GeC (Imm2) was studied in GFN1-xTB (tight binding), where its atomic volume equals 12.8 A^3/atom.

Pb<sub>2</sub>Zn<sub>3</sub>SiP<sub>6</sub> (C2) was studied in PBEsol+D3(BJ), where its DOS near E<sub>F</sub> (about ±0.4 eV) equals 0.085 states/eV per atom.

SnAuCu (I4/mmm) (ε_[110] = +4.5%, uniaxial) was studied in hybrid DFT (HSE06), where its atomic volume equals 18.6 A^3/atom.

SnIn<sub>2</sub>SrO<sub>6</sub> (R3) was studied in DFT (r2SCAN), where its atomic volume equals 13.6 A^3/atom.

Within PET-MAD-S 1.6 (machine-learned potential), Sn2PbSiO8 (Imm2) is found to have a lowest zone-center optical phonon frequency (negative if imaginary) of 78.42 cm-1, a κ<sub>l</sub>,avg (300 K) of 9.328 W/m·K and an orientation-averaged phonon thermal conductivity at 300 K for isotopically pure material of 9.431 W/m·K.

SnGeSi4 (I-4m2) (-2.25% biaxial strain in the (001) plane) was studied in HLE16, where its computed smallest direct gap equals 1.079 eV.

RbBrF<sub>2</sub> (R-3m) was studied in DFT (PBEsol), where its E<sub>form</sub> equals -1.83 eV per atom.

Ga<sub>2</sub>CuAsS<sub>2</sub> (I-4m2) was studied in DFT (PBEsol), where its elastic stiffness coefficient c<sub>44</sub> equals 49.44 GPa, its VRH Poisson's ratio equals 0.293, its longitudinal wave speed c<sub>L</sub> in a polycrystal equals 5.202 km s⁻¹, its speed of sound (shear waves, polycrystal) equals 2.812 km s⁻¹ and its Debye temperature from elastic wave velocities equals 345.9 K.

TiIrRhIn (I-4m2) was studied in HSE12, where its lowest zone-center optical phonon frequency (negative if imaginary) equals 142.7 cm-1.

TiCu2Al (Fm-3m) was studied in vdW-DF3-opt2, where its lowest zone-center optical phonon frequency (negative if imaginary) equals 143.8 cm-1.

IrRu<sub>2</sub> (P-6m2) was studied in hybrid DFT (HSE06), where its DOS near E<sub>F</sub> (about ±0.2 eV) equals 0.622 states/eV per atom.

Within SevenNet-0 (machine-learned potential), Ta<sub>4</sub>CP (C2/m) (remark: doubtful: it relaxed to a cell whose proportions differ from the given one's by over 8%; without LO-TO splitting) is found to have an ω<sub>max</sub>(Γ) of 575 cm-1.

Within SevenNet-0 (machine-learned potential), Ga<sub>2</sub>Fe (Fddd) is found to have an atomic volume of 13.4 A^3/atom.

Zn<sub>4</sub>Pt<sub>3</sub>Rh (P4/mmm) was studied in hybrid DFT (HSE06), where its E<sub>form</sub> equals -0.70 eV per atom.

Hf2CrMn2Fe (C2/m) was studied in DFT (PBEsol), where its total magnetic moment per atom equals 0.42 μB/atom.

Within PET-OMat-S (machine-learned potential), ordered W<sub>1.5</sub>Mo<sub>0.5</sub>Co (Fmm2) (remark: without LO-TO splitting) is found to have an ω<sub>max</sub>(Γ) of 353 cm-1.

Within DFT (LDA), L12 Pt<sub>3</sub>Ti (Pm-3m) is found to have a lowest zone-center optical phonon frequency (negative if imaginary) of 107.1 cm-1.

NaCuSe (Cmcm) (at 2 GPa) was studied in r2SCAN+D3(BJ)-ATM, where its lowest zone-center optical phonon frequency (negative if imaginary) equals 52.92 cm-1, its orientationally averaged electronic relative permittivity ε<sub>r</sub>,∞ equals 6.145 and its n<sub>∞</sub> (orientational average) equals 2.479.

Within DFT (PBEsol), Rh<sub>3</sub>Zr<sub>2</sub>Mg (P4/mmm) is found to have a resistivity ρ at 300 K of 29.2 micro-ohm cm.

Al<sub>2</sub>Cd<sub>2</sub>O<sub>5</sub> (Ima2) was studied in DFT (PBEsol), where its computed smallest direct gap equals 1.054 eV.

Within r2SCAN+D3(BJ)-ATM, Al<sub>5</sub>C<sub>3</sub>N (P6<sub>3</sub>mc) (ε_[11-20] = -0.5%, uniaxial) is found to have an orientationally averaged electronic relative permittivity ε<sub>r</sub>,∞ of 6.467 and a n<sub>∞</sub> (orientational average) of 2.543.

C38-type AlMnGe ([001] axis strained by +2%, remaining dimensions unchanged) was studied in DFT (PBEsol), where its lowest zone-center optical phonon frequency (negative if imaginary) equals 122.6 cm-1.

Within WC, AlTa (P4/nmm) (constrained to the WAl lattice) is found to have a DOS near E<sub>F</sub> (about ±0.2 eV) of 0.740 states/eV per atom and an average electron speed at the Fermi level of 4.562 10⁵ m/s.

Within PET-OMat-S (machine-learned potential), Al6PAs2Sb3 (P3m1) is found to have a lowest zone-center optical phonon frequency (negative if imaginary) of 35.11 cm-1, a κ<sub>l</sub>,avg (300 K) of 18.20 W/m·K, a κ<sub>lat</sub> ⊥ c at 300 K of 21.57 W/m·K, a lattice thermal conductivity parallel to c (300 K) of 11.47 W/m·K and an orientation-averaged phonon thermal conductivity at 300 K for isotopically pure material of 18.39 W/m·K.